Simulation summary

compound  space group  system  theory  remark  result
hexagonal La2O3  #164  Ni substituting for La, charge -2, spin 1/2, about C1 symmetry, nucleus: Ni with 3 O at 1.94 to 2.10 Å and 2 La at 3.00 to 3.02 Å, part of the defect and with the most spin  HSE06  not checked against measurements  nickel-61 quadrupolar coupling constant C_Q 49.1 MHz; asymmetry parameter of the electric-field-gradient (EFG) tensor 0.24
rutile GeO2  #136  Ni substituting for Ge, charge -2, spin 1, about D2h symmetry, nucleus: Ni with 6 O at 1.99 to 2.01 Å, part of the defect and with the most spin  PBEsol on HSE06 geometries  not checked against measurements  nickel-61 quadrupolar coupling constant C_Q -4.57 MHz
cubic Y2O3  Ia-3  Ni on Y's site, charge 0, spin 1/2, on the Y site with 6 O at a mean 2.28 Å, about Ci symmetry, nucleus: Ni with 4 O at 2.00 Å, part of the defect and with the most spin  r²SCAN on HSE06 geometries  not checked against measurements  nickel-61 quadrupolar coupling constant C_Q -17.9 MHz